{"formula": "Ba₃RuN₃", "sg": "P6₃/m", "xc": "r2SCAN", "shortest Ru–N bond length [Å]": 1.84, "shortest Ba–N bond length [Å]": 2.83}